- rutile TiO2 with 3 Sc for Ti and 1 interstitial Sc in 16 formula units, lowest arrangement found, stress-free, space group P1, the ideal rutile cell's axes a ≤ b: PBEsol (remark: not checked against measurements; the rutile cell can't hold a distortion that may lower it) lattice constant a 4.711 Å, lattice constant b 4.828 Å, lattice constant c 2.963 Å, volume per formula unit 33.64 Å³, largest deviation of a cell angle from 90° 3.2 degrees
- wurtzite ZnO [P63mc], vacancy of Zn, charge -2, atom: O with 3 Zn at 1.88 to 1.89 Å, 2.2 Å from the defect: PBEsol ΔSCF on r²SCAN geometries (remark: such values missed their lab check) core-level O 1s binding-energy shift (relative to the perfect crystal) -1.77 eV
- amorphous InGaZnO4 (cooled at 270 K/ps), O atom (bonded to 1 In and 3 Zn; 2.96 Å from the defect) at an O vacancy (charge 0; the missing O was bonded to 1 In, 1 Ga and 2 Zn; nearest metals Zn at 1.8 Å, Ga at 1.9 Å, In at 2.0 Å, Zn at 2.5 Å and Zn at 3.7 Å): HSE06 on r²SCAN geometries (remark: such values missed their lab check; a learned potential made the glass; the sign means little, as η is near 1) quadrupole coupling C_Q of ¹⁷O -1.30 MHz
- (10-10) face of AlN whose topmost Al atoms each carry one NH₂ and whose topmost N atoms each carry one H, band of the N-H stretch of weakly hydrogen-bonded NH bonded to three Al (2 modes per cell) at the reacting site before the step N-H* + HfCl4 → N-HfCl3* + HCl, 0.9 nm² cell: r²SCAN+rVV10 mean length of the stretching bonds 1.029 Å, Cartesian force constant between the bond's two atoms (along the bond) 36.0 eV/Å², hydrogen-bond length from H to N 2.24 Å
- non-crystalline Si₃N₄ with 4.3 surface NH₂ and 4.3 surface NH per square nanometer, reaction N-H* + HfCp(NMe2)3 → N-Hf(C5H5)(NMe2)2* + HNMe2 (HfCp(NMe2)3 = (cyclopentadienyl)tris(dimethylamido)hafnium) at a full inhibitor layer of 1,2,4-triazole (bound by triazole + NH2* → C2H2N3* + NH3; 3.4 per nm²), less one molecule per cell,, 1.16 nm² cell: r²SCAN+rVV10 (remark: an unconfirmed saddle; one patch of a glass that a learned potential made; the slab has a lower form) reacting H-N distance at the transition state (shorter of two) 1.02 Å, reacting H-N distance at the transition state (longer of two) 2.29 Å, reacting Hf-N distance at the transition state (shorter of two) 2.25 Å, reacting Hf-N distance at the transition state (longer of two) 3.04 Å
- Ir(111)-(2×2)-O (θ = 1/4, fcc sites), C atom (bonded to 3 H and N; C-N 1.45 Å; one of 2 alike) of intact adsorbed Ta(NMe2)5, coverage 0.98 per nm²: r²SCAN+rVV10 (remark: at best metastable, as a reacted form is lower) shortest bond length C-H 1.09 Å, longest bond length C-H 1.10 Å, height above the adsorbate-free surface's top heavy atom 2.3 Å
- a-Al₂SiO₅, one triplet O2 molecule, at one cell's bottleneck, in a ring of 3 Al, 4 Si and 7 O atoms, centred 1.56 Å from the nearest atom of the undisturbed glass, closest contact O to O 2.28 Å: PBE0-D3(BJ) on r²SCAN+rVV10 geometries (remark: not checked against measurements; a learned potential made the glass; bonds of the glass change; the search can miss sites where the gas takes an electron or reacts) barrier to permeation (highest point of the easiest path through the glass, relative to the free gas) 2.60 eV
- bare Cu(111), C atom (bonded to 2 H, C and Al, and to Cu of the surface) of intact adsorbed AlEt3, coverage 1.14 per nm²: RPBE ΔSCF on r²SCAN+rVV10 geometries (remark: its lab check passed, but had no case like this) core-level C 1s binding energy (from the Fermi level, calibrated to one measured line) 283.67 eV